{"formula": "bare tungsten(110)", "case": "reaction Hf(NMe2)4 → Hf(NMe2)3* + NMe2* (Hf(NMe2)4 = tetrakis(dimethylamido)hafnium) at a full inhibitor layer of dichlorodimethylsilane (bound by SiMe2Cl2 → SiC2H6* + 2 Cl*; 2.0 per nm²), 1.48 nm² of surface per supercell", "xc": "r2SCAN+rVV10", "remark": "not checked against measurements; the inhibitors move aside, over an unknown barrier", "transition-state energy (relative to the separated reactants) [eV]": -0.06, "activation barrier (from the adsorbed state) [eV]": 0.80, "shift of the transition-state energy by the inhibitor (inhibited less uninhibited surface, each at its best site) [eV]": 3.53, "reaction energy (from the separated reactants to the adsorbed products) [eV]": -1.01}
{"formula": "bare ruthenium(0001)", "case": "reaction Ru(tmm)(CO)3 → C7H5O3Ru* + H* (by C-H scission; Ru(tmm)(CO)3 = tricarbonyl(trimethylenemethane)ruthenium) at a full inhibitor layer of hexafluoroacetylacetone (enol) (bound by Hhfac → C5HO2F6* + ½ H2; 2.5 per nm²), 1.57 nm² of surface per supercell", "xc": "r2SCAN+rVV10", "remark": "not checked against measurements; the inhibitors move aside, over an unknown barrier", "transition-state energy (relative to the separated reactants) [eV]": 1.00, "activation barrier (from the adsorbed state) [eV]": 1.49, "shift of the transition-state energy by the inhibitor (inhibited less uninhibited surface, each at its best site) [eV]": 4.63, "reaction energy (from the separated reactants to the adsorbed products) [eV]": 0.43}
{"formula": "a-Al₂O₃ (7.2 OH/nm²)", "case": "reaction MoCl5 → MoCl4* + Cl* at a full inhibitor layer of (dimethylamino)dimethyl(3,3,3-trifluoropropyl)silane (bound by SiMe2(C2H4CF3)(NMe2) + H* → SiC5H10F3* + C2H7N; 1.8 per nm²), 1.11 nm² of surface per supercell", "xc": "rev-vdW-DF2//r2SCAN+rVV10", "remark": "not checked against measurements; an unconfirmed saddle; one patch of a glass that a learned potential made; other bonds change too; the slab has a lower form", "transition-state energy (relative to the separated reactants) [eV]": 0.33, "activation barrier (from the adsorbed state) [eV]": 0.87, "shift of the transition-state energy by the inhibitor (inhibited less uninhibited surface, each at its best site) [eV]": 1.74}
{"formula": "a-HfO₂ (6.7 OH/nm²)", "case": "reaction Hf(NO3)4 → Hf(NO3)3* + NO3* at a full inhibitor layer of acetic acid (bound by AcOH + OH* → C2H3O2* + H2O; 6.7 per nm²), less one molecule per cell,, 1.19 nm² of surface per supercell", "xc": "optB88-vdW//r2SCAN+rVV10", "remark": "not checked against measurements; an unconfirmed saddle; one patch of a glass that a learned potential made", "transition-state energy (relative to the separated reactants) [eV]": 0.17, "activation barrier (from the adsorbed state) [eV]": 1.80, "shift of the transition-state energy by the inhibitor (inhibited less uninhibited surface, each at its best site) [eV]": 2.27}
{"formula": "non-crystalline Si₃N₄ with 4.3 surface NH₂ and 4.3 surface NH per square nanometer", "case": "reaction Mo(CO)6 → Mo(CO)5* + CO at a full inhibitor layer of octylphosphonic acid (bound by OctPO3H2 + NH2* → PC8H18O3* + NH3; 4.3 per nm²), less one molecule per cell,, 1.16 nm² of surface per supercell", "xc": "optB88-vdW//r2SCAN+rVV10", "remark": "not checked against measurements; a structure isn't fully relaxed; from a constrained structure, not a true saddle; its edge-sharing tetrahedra may be unusually reactive; one patch of a glass that a learned potential made; the reference layer relaxed to a lower form; the slab has a lower form", "transition-state energy (relative to the separated reactants) [eV]": 5.38, "activation barrier (from the adsorbed state) [eV]": 6.04, "shift of the transition-state energy by the inhibitor (inhibited less uninhibited surface, each at its best site) [eV]": 4.95}
{"formula": "bare Cu(111)", "case": "reaction Mn(iPr-amd)2 → Mn(iPr-amd)* + iPr-amd* (Mn(iPr-amd)2 = bis(N,N'-diisopropylacetamidinato)manganese), 1.48 nm² cell", "xc": "rev-vdW-DF2//r2SCAN+rVV10", "remark": "r2SCAN+rVV10 missed its lab check on barriers; from a constrained structure, not a true saddle", "transition-state energy (relative to the separated reactants) [eV]": -1.66}
{"formula": "bare platinum(111)", "case": "reaction Ru(tmm)(CO)3 → Ru(tmm)(CO)2* + CO* (Ru(tmm)(CO)3 = tricarbonyl(trimethylenemethane)ruthenium) at a full inhibitor layer of butylphosphonic acid (bound by BuPO3H2 → PC4H10O3* + ½ H2; 4.8 per nm²), less one molecule per cell,, 1.67 nm² of surface per supercell", "xc": "rev-vdW-DF2//r2SCAN+rVV10", "remark": "not checked against measurements; the reference layer relaxed to a lower form; the top may be a constrained point on the way into the layer", "transition-state energy (relative to the separated reactants) [eV]": 1.60, "shift of the transition-state energy by the inhibitor (inhibited less uninhibited surface, each at its best site) [eV]": 4.60}
{"formula": "bare cobalt(0001)", "case": "reaction Ru(EtCp)2 → Ru(EtCp)* + EtCp* (Ru(EtCp)2 = bis(ethylcyclopentadienyl)ruthenium) at a full inhibitor layer of butylphosphonic acid (bound by BuPO3H2 → PC4H10O3* + ½ H2; 5.4 per nm²), less one molecule per cell,, 1.47 nm² of surface per supercell", "xc": "r2SCAN+rVV10", "remark": "not checked against measurements; a surface atom is drawn up, over an unknown barrier; from a constrained structure, not a true saddle", "transition-state energy (relative to the separated reactants) [eV]": 5.02, "activation barrier (from the adsorbed state) [eV]": 5.62, "shift of the transition-state energy by the inhibitor (inhibited less uninhibited surface, each at its best site) [eV]": 5.63}
{"formula": "hydroxylated monoclinic ZrO2(-111), with 4.5 bridging OH per nm²", "case": "reaction Zr(NMe2)4 → Zr(NMe2)3* + NMe2* (Zr(NMe2)4 = tetrakis(dimethylamido)zirconium) at a full inhibitor layer of acetylacetone (enol) (bound by Hacac + OH* → C5H7O2* + H2O; 3.0 per nm²), 1.33 nm² cell", "xc": "HSE06-D3(BJ)//r2SCAN+rVV10", "remark": "not checked against measurements; from a constrained structure, not a true saddle", "transition-state energy (relative to the separated reactants) [eV]": 3.14, "activation barrier (from the adsorbed state) [eV]": 3.84, "shift of the transition-state energy by the inhibitor (inhibited less uninhibited surface, each at its best site) [eV]": 5.09}
{"formula": "(110) face of molybdenum with a half monolayer of atomic oxygen adsorbed in threefold hollow positions (2×1 periodicity)", "case": "reaction Ru(EtCp)2 → C14H17Ru* + H* (by C-H scission, on the surface's metal atoms; Ru(EtCp)2 = bis(ethylcyclopentadienyl)ruthenium) at a full inhibitor layer of butanethiol (bound by BuSH → C4H9S* + ½ H2; 5.0 per nm²), less one molecule per cell,, 1.82 nm² of surface per supercell", "xc": "r2SCAN+rVV10", "remark": "not checked against measurements; an unconfirmed saddle; the reference layer relaxed to a lower form", "transition-state energy (relative to the separated reactants) [eV]": 1.57, "activation barrier (from the adsorbed state) [eV]": 2.22, "shift of the transition-state energy by the inhibitor (inhibited less uninhibited surface, each at its best site) [eV]": 2.01}
{"formula": "a-SiO₂ (4.1 OH/nm²)", "case": "reaction [C7H5O2]* + Ru(tmm)(CO)3 → [C7H5O2]Ru(tmm)(CO)2* + CO (Ru(tmm)(CO)3 = tricarbonyl(trimethylenemethane)ruthenium) at a full inhibitor layer of benzoic acid (bound by PhCOOH + OH* → C7H5O2* + H2O; 3.4 per nm²), 1.45 nm² of surface per supercell", "xc": "optB88-vdW//r2SCAN+rVV10", "remark": "not checked against measurements; one patch of a glass that a learned potential made; the slab has a lower form", "transition-state energy (relative to the separated reactants) [eV]": 1.10, "activation barrier (from the adsorbed state) [eV]": 1.89, "reaction energy (from the separated reactants to the adsorbed products) [eV]": 0.68, "reaction energy (from the separated reactants to the separated products) [eV]": 0.90}
{"formula": "amorphous Si2N2O with 1.7 NH2, 3.4 OH and 3.4 NH per nm²", "case": "reaction O-[C3H9Si]* + Hf(NMe2)4 → O-Hf(NMe2)3* + [C3H9Si]NMe2 (Hf(NMe2)4 = tetrakis(dimethylamido)hafnium) at a full inhibitor layer of (dimethylamino)trimethylsilane (bound by SiMe3(NMe2) + H* → SiC3H9* + C2H7N; 2.5 per nm²), 1.18 nm² cell", "xc": "ωB97M-V//r2SCAN+rVV10", "remark": "not checked against measurements; an unconfirmed saddle; its edge-sharing tetrahedra may be unusually reactive; one patch of a glass that a learned potential made; the slab has a lower form", "transition-state energy (relative to the separated reactants) [eV]": 1.68, "activation barrier (from the adsorbed state) [eV]": 2.53}